- cubic BN (F-43m) containing 2.7×10²¹ cm⁻³ substitutional S on N sites (3.12% site fraction), periodic dopants in charge state q = 0, undoped lattice parameters from r2SCAN, w/o SOC: HSE06 on r2SCAN geometries (remark: not checked against measurements) free-electron count per dopant 1, calculated undoped host band gap 5.785 eV
- Al-doped MgZnO2 (Pmc2₁), 12.5% Al_Mg, 2.6×10²¹ cm⁻³, ordered alloy, neutral dopants in a periodic supercell, undoped r2SCAN lattice parameters, without SOC: LAK on r2SCAN geometries (remark: not checked against measurements) free-electron count per dopant 1
- InN:Se (P63mc, [Se] = 2.0×10²¹ cm⁻³, 6.25% of N sites), periodic dopants in charge state q = 0, undoped lattice parameters from r2SCAN, w/o SOC: LAK on r2SCAN geometries (remark: not checked against measurements) free-electron count per dopant 1
- heavily Sb-doped diamond (Fd-3m, doping concentration 1.4 × 10²¹ cm⁻³, 0.781% of C lattice sites), periodic dopants in charge state q = 0, undoped lattice parameters from r2SCAN, w/o SOC: LAK on r2SCAN geometries (remark: not checked against measurements) free-electron count per dopant 1